Simulation summary

* monoclinic FeTiTe₃ (space group P2₁/m): r²SCAN+rVV10 nearest-neighbour Fe–Te distance 2.54 Å, nearest-neighbour Ti–Te distance 2.73 Å
* triclinic Cu₂MnPaO₆ (space group P1): r²SCAN+U nearest-neighbour Mn–O distance 1.89 Å, nearest-neighbour Cu–O distance 1.92 Å, nearest-neighbour Pa–O distance 2.11 Å
* triclinic Na₃V₅Se₁₀ (space group P1): DFT (r2SCAN) nearest-neighbour V–Se distance 2.43 Å, nearest-neighbour Na–Se distance 2.89 Å
* tetragonal Na₂LiBe₂H₇ (space group P4̄2₁m): DFT (r2SCAN) nearest-neighbour Be–H distance 1.42 Å, nearest-neighbour Li–H distance 1.82 Å, nearest-neighbour Na–H distance 2.29 Å